Simulation summary

## adsorbate-free Ir (111) facet, C atom (in CO; bonded to O, and to 3 Ir of the surface) of the adsorbed product of the step CCTBA → CO* + C11H10Co2O5* (CCTBA dissociates at its Co-C bond), at a coverage of 0.98/nm²
RPBE ΔSCF on r2SCAN+rVV10 geometries results
remark: its lab check passed, but had no case like this; the product may have lower forms
C 1s binding energy (referenced to the Fermi level, calibrated to one measured line): 285.40 eV

## gas-phase ion-pair formation e⁻ + MgH(NEt2) → Mg(NEt2)⁺ (rearranged) + H⁻ + e⁻
CCSD(T)//ωB97X-D3(BJ) results
remark: not checked against measurements
Eth (thermochemical, 0 K): 8.85 eV

## bare bixbyite In2O3(111), Cl atom (bonded to 2 In of the surface) of reacted Cl2 (split into Cl (on O) and Cl (on In)), coverage 0.56 per nm²
HSE06 ΔSCF on r2SCAN+rVV10 geometries results
remark: not checked against measurements; other products may be lower
Cl 2p3/2 core-level shift with respect to Cl bound to another Cl in gaseous Cl2: -4.39 eV

## bare Pd(111), C atom (in C2H5Al; bonded to 2 H, C and Al) of reacted AlEt3 (split into C2H5Al (on Pd) and 2 × C2H5 (on Pd)), coverage 0.95 per nm²
RPBE ΔSCF on r2SCAN+rVV10 geometries results
remark: not checked against measurements; other products may be lower
core-level C 1s binding-energy shift (relative to C bonded to 2 H, C and Al in gaseous AlEt3, after adding the adsorbate-free surface's work function): -0.73 eV

## α-Al2O3 [R-3c], C on O's site next to Y on Al's site, charge +3, C1 symmetry
HSE06 at r2SCAN's lattice results
⟨d(C–O)⟩ over 2 O neighbors of the defect C: 1.404 Å

## V_O with H and F added, near the amorphous HfO2/amorphous InGaZnO4 interface, 5.7 angstroms inside the HfO2 (amorphous) from interface 1
TASK results
remark: one site in one model; shallow levels aren't counted
most stable charge state over the full EF range of the a-InGaZnO4 bandgap: 2 e

## monoclinic gallium sesquioxide, iron in an interstitial position, q = +3, S = 5/2, without phonon–carrier scattering, n_def = 1×10²⁰ cm⁻³
HSE06 (partly with r2SCAN force constants) + T-matrix and Boltzmann transport results
remark: the same calculation in r2SCAN missed its lab check on dopants that give free carriers; the defect's scattering is probably a little low; leaves out scattering by the defect's spin or reorientation; the longest shear waves are probably too slow; rough, as a distortion around the defect is nearly unstable
avg. phonon-defect scattering rate (ΔIFC only, f = 1 THz): 4.4 ns⁻¹

## wurtzite GaN doped with 33.3% Gd on the cation sites, (0001) film under +1% biaxial strain, one quasirandom Ga32Gd16N48 supercell, lowest of the unconstrained polarization-reversal paths found, 48 f.u. reversed
HSE06 on r2SCAN+rVV10 geometries results
remark: not checked against measurements
ferroelectric switching barrier: 42.1 meV per formula unit

## isolated Y adatom on Hf(0001)
r2SCAN+rVV10 results
remark: this method missed its lab check on barriers; the slab's magnetism may be an artefact
adatom migration barrier for hopping in the most favorable direction: 0.029 eV

## interstitial F near the Si4O5N2/Si(001) interface, depth of 0.6 Å in amorphous Si4O5N2 from interface 2, 1 Si neighbor(s) in charge state +1, 1 Si neighbor(s) in charge state -1
hybrid DFT (HSE06) results
remark: one site in one model; its rebonding leaves an atom further out short of a bond
net magnetic moment (spin only) in charge state 0: 1 μB
d(F–Si), shortest bond of the F atom, q = 0: 1.596 Å
Q(F) from IAO analysis, charge state 0: -0.54 e
Hirshfeld spin on the main spin-bearing atom, Si, q = 0: 0.45 μB

## isolated Al adatom on Nb(110)
DFT-PBEsol results
remark: the same calculation in r2SCAN+rVV10 missed its lab check on metal adatoms
adatom adsorption energy, E_ads = E(slab+atom) − E(slab) − E(atom): -3.690 eV

## wurtzite GaN [P63mc], Ca on Ga's site next to Ca on Ga's site, in its lowest form at each charge
DFT (r2SCAN) results
remark: the pair may not be bound; not checked against measurements
(−2/−1) charge transition level above the VBM: 0.80 eV
pressure derivative of the (-1/-2) level position above the valence-band maximum: 3 meV/GPa
pressure coefficient of the energy separation from the (-1/-2) level up to the CBM: 33 meV/GPa

## cubic yttrium sesquioxide [Ia-3, no. 206], calcium atom occupying an yttrium lattice site, charge 0, spin 1/2, on the Y site with 6 O at a mean 2.28 Å, about C1 symmetry, nucleus: Y with 6 O at 2.17 to 2.53 Å, 2.53 Å from the atom with the most spin
DD-PBE0 on HSE06 geometries results
remark: a lower, rearranged state exists
local spin population from Voronoi analysis: -0.002 electrons

## Bi_6/TiC(100) (clean surface), most stable cluster geometry obtained, surface reaction not included
DFT-PBEsol results
remark: the same calculation in r2SCAN+rVV10 missed its lab check; a larger cell may hold a lower, longer shape
cluster binding energy per atom vs. separated adatoms on the surface (positive = bound): 0.53 eV
adatom detachment energy (one atom, final state an isolated adatom): 0.43 eV
binding energy per atom relative to free atoms (positive = bound): 3.19 eV
E_4 + E_2 − EN (adsorbed clusters, N the total number of atoms): -0.11 eV
E_3 + E_3 − EN (adsorbed clusters, N the total number of atoms): 0.09 eV

## titanium(III) nitride [Fm-3m, no. 225], ordered alloy with Ir substituting for 1 of 8 Ti atoms, neutral Ti7IrN8 cell of symmetry Fm-3m, in tension along [100], other stresses relaxed
DFT (r2SCAN) results
lateral strain ε_lat normal to the plane containing the load axis and [010] at 12.5% longitudinal tensile strain: -2.8 %
lateral strain ε_lat normal to the plane containing the load axis and [010] at 15% longitudinal tensile strain: -3.1 %
lateral strain ε_lat normal to the plane containing the load axis and [010] at 17.5% longitudinal tensile strain: -3.3 %
lateral strain ε_lat normal to the plane containing the load axis and [010] at 20% longitudinal tensile strain: -3.5 %
lateral strain ε_lat normal to the plane containing the load axis and [010] at 22.5% longitudinal tensile strain: -3.8 %
lateral strain ε_lat normal to the plane containing the load axis and [010] at 25% longitudinal tensile strain: -4.0 %

## Sn–O bond cleavage in Sn(OH)-OSnOH (a cluster model of SnO) by H2O2 in aqueous solution with the reagent's O–O bond left intact, plus 3 explicit H2O, etchant conc. 1 M, route beginning with attachment of the incoming group to the metal
PBE0-D3(BJ)/SMD//B3LYP-D4 results
remark: this method missed its lab check; the metal has fewer neighbors than in many solids, so may react far more easily than its film; the metal may hold too few waters; ωB97M-V's barriers on metals are below measured ones; forms with a further bridge, which can be much lower, were left out
Gibbs free energy of activation ΔG‡ at 25 °C for the greatest climb from the reactants or any previously reached minimum: 37.0 kJ mol⁻¹
log10 of the Eyring rate constant per bond (s⁻¹) at 25 °C and 1 M etchant: 6.3

## bilayer of GaSe-type Ga2SSe (S-Ga-Ga-Se from the bottom) on ZrS2 sliding from AbC AccA to AbC BaaB stacking, stacking sequence read from the bottom up, capital letters denote anions, lattice-matched by strain
optB86b-vdW results
remark: not checked against measurements; sensitive to the choice of valence shells
interlayer binding energy (in AbC AccA stacking): 20.24 meV/Å²
ΔE_slide out of AbC AccA stacking: 19.26 meV per unit cell
interlayer sliding barrier per unit area leaving AbC AccA stacking: 1.652 meV/Å^2
ΔEs per unit cell, starting from AbC BaaB stacking: 8.02 meV per unit cell
maximum interlayer shear stress for sliding out of AbC AccA stacking: 346 MPa

## unfunctionalized AlN(10-10), ordered monolayer of the phosphonic acid C12H27O3P (R-PO(OH)2 → RPO3H* + H*, R = dodecyl, H* on a surface anion), coverage 3.24 molecules nm⁻², 1 per surface cell
optB88-vdW on rev-vdW-DF2 geometries results
remark: this kind of calculation missed its lab check; such changes were mostly too negative; protons moved, so the layer isn't quite the equation's product
work function shift ΔΦ on coating (vacuum-level step, excluding band bending): 0.64 eV

## a-SiO2 with 4.1 surface OH sites per nm², band of the O-H stretch of hydrogen-bonded OH bonded to Si (one mode per cell) at the reacting site before the step O-H* + (O)2MoCl3* → (O)3MoCl2* + HCl (earlier: MoCl5 binds at O-H and loses Cl as HCl, then the grafted group loses Cl as HCl to another O-H), 1.5 nm² per periodic cell
rev-vdW-DF2 results
remark: one small patch, and a learned potential made the glass
average interatomic distance in the bonds that stretch: 0.984 Å

## reaction Rh(acac)(cod)* → Rh(cyclo[CH2CH2CHCHCH2CHCHCH])(acac)* + H* on Rh(211) precovered with 7.9 O per nm², 1.78 nm² cell, acac: acetylacetonate, cod: 1,5-cyclooctadiene
r2SCAN+rVV10//rev-vdW-DF2 results
remark: the same calculation in rev-vdW-DF2 missed its lab check on clean surfaces' barriers; the surface itself rearranges; the barrier may be too high, as the path starts above the reactants' lowest state; the slab's lower magnetic state isn't used
reaction barrier measured from the adsorbed reactant: 1.19 eV

## extra Ir atom in porous organosilicate glass (SiCOH) with two methyl groups to three Si, charge +2, Fermi level at the gap centre, ⟨lowest-energy site⟩ averaged over the simulation cells
DD-PBE0 on r2SCAN geometries results
remark: not checked against measurements; the glass is a bond-switching model; this method may prefer other sites
insertion energy relative to an isolated Ir atom: 0.62 eV

## OsAl [Pm-3m, no. 221], tantalum diffusion by exchange with a vacancy, Al-site substitutional–vacancy pair, vacancy also on the Al site
optB86b-vdW on r2SCAN geometries results
remark: not checked against measurements; in the lowest pair an atom of Os has filled the Al vacancy and left its own site empty
vacancy–solute binding energy, positive for attraction: 0.02 eV

## Cl solute at the Σ9 (114)[1-10] STGB in bcc W, interstitial occupancy, solute areal density of 2.35×10¹⁴ cm⁻²
PBEsol + SOC + Landauer transport results
remark: the same calculation in r2SCAN missed its lab check on pure metals' clean boundaries; may not be converged
impurity-induced excess boundary resistance (resistance × area): 0.36 fΩ m²
specific resistance: 1.95 fΩ m²
mean electron reflectance: 61.2 %
Landauer conductance per unit cross-sectional area: 0.3133 ×10¹⁵ S/m²

## amorphous ternary oxide containing gallium and zinc in a mole ratio of 2 to 1, O atom (bonded to 1 Ga and 2 Zn; 3.07 Å from the defect) at an O vacancy (charge 0; the missing O was bonded to 2 Ga and 1 Zn; nearest metals Ga at 1.5 Å, Ga at 1.6 Å, Zn at 1.6 Å, Zn at 3.7 Å and Ga at 3.8 Å)
DFT (r2SCAN) results
remark: such values missed their lab check; a learned potential made the glass; the sign means little, as η is near 1
oxygen-17 quadrupolar coupling C_Q: 3.76 MHz
ηQ: 0.92

## rhombohedral lanthanum aluminium oxide [R-3c, no. 167], bismuth atom occupying an aluminum lattice site
hybrid DFT (HSE06) results
remark: a further charge may be stable
highest stable charge state: 2 e
q_min (lowest stable charge state): 0.00 e

## CH3CH2I on PF3-precovered Ru(0001) (2.9 PF3/nm²), slab cell with a surface area of 1.02 nm²
rev-vdW-DF2 results
Bader charge on the adsorbate (net): 0.25 e
adsorption-induced work function change: -0.86 eV
largest harmonic frequency of the adsorbed species: 3046 cm^-1

## Ni2Si [Pnma], Bi migration by the vacancy mechanism, starting from Bi on Ni's site and a vacancy of Ni, whose lowest pair has Bi moved to Si's site, axes b < a < c
optB86b-vdW on r2SCAN geometries results
remark: not checked against measurements; an upper bound; activation energies built on it missed their lab check
diffusion barrier along [010]: 1.91 eV
upper bound on the 3D migration barrier: 2.08 eV
highest transition-state energy among the impurity hops, referenced to the ground-state impurity–vacancy complex: 1.10 eV

## hafnium(IV) oxide [Pca2_1, no. 29], titanium atom occupying a hafnium lattice site adjacent to a native oxygen interstitial, charge -1, spin 1/2, about C1 symmetry, nucleus: O with 1 O at 2.02 Å and 3 Hf at 2.06 to 2.35 Å, part of the defect and with the most spin
hybrid DFT (HSE06) results
remark: this charge is never the stable one; the electron may be partly the host's own
¹⁷O principal hyperfine coupling constant (smallest in magnitude): 26.1 MHz
¹⁷O A-tensor eigenvalue of intermediate magnitude: 27.1 MHz
largest-magnitude principal value of the ¹⁷O hyperfine tensor: -242 MHz
core-polarization contribution to the ¹⁷O isotropic hyperfine coupling constant: 77.1 MHz

## thermal ALD of Ni2Al3 on Al-terminated Ni2Al3(10-11) from NiCp(NO), then Al(CH3)3, then H2, doses: 10 Pa for 2 s then 100 Pa for 10 s then 100 Pa for 10 s, with 5 s purges
a mean-field microkinetic model on optB88-vdW//rev-vdW-DF2 (worse than guessing on published processes) results
remark: this model missed its lab check; growth from the precursor alone may be false; the model has no sink for the precursor's carbon, so any that stays limits growth; saturation is unsure, as dense layers rebuild the surface; no growth of Ni2Al3, with solid C favoured; that may be false, as this functional puts deposition too far uphill
net GPC (Al, 200 °C): 0.00 atoms/nm²
net GPC (Ni, 200 °C): 0.00 atoms/nm²
net GPC (Al, 300 °C): 0.00 atoms/nm²
net GPC (Ni, 300 °C): 0.00 atoms/nm²

## interstitial O near the interface of SiO2 on the polar faces of 4H-SiC, 7.2 Å into the 4H-SiC from interface 1, the Si face, (0001), of 4H-SiC against SiO2, bonded to 1 C + 2 Si at charge +2, bonded to 4 Si at charge -2
HISS results
remark: one site in one model; one charge is only metastable; its depth differs with its charge; the same calculation in HSE06 missed its lab check
defect level (+2/+1) above EV of 4H-SiC: -0.13 eV

## HfO2/SiO2/(110) Si heterostructure, Hf atom (bonded to 7 O at 2.04 to 2.67 Å; 3.4 Å from the defect's centre; 2.3 Å into the amorphous HfO2 from the SiO2/HfO2 interface nearest the channel's upper face) at an O vacancy (charge +2; 3.5 Å into the amorphous HfO2 from the SiO2/HfO2 interface nearest the channel's upper face) in a stack
hybrid DFT (HSE06) results
remark: one small model of the interface; includes a wider rearrangement of the stack; atoms move off their sites; the defect has rebonded away from its first site
hafnium partial atomic charge (IAO scheme, ground state): 1.68 e

## noncentrosymmetric orthorhombic Pca2₁ polymorph of Hf0.5Zr0.5O2, (011) epitaxial film, biaxial strain of +1%, alloy modelled by one Hf16Zr16O64 SQS, spatially uniform switching where the spacer layers turn polar and the polar layers turn into spacers
HSE06 on r2SCAN+rVV10 geometries results
remark: not checked against measurements
ferroelectric switching barrier: 63.2 meV per formula unit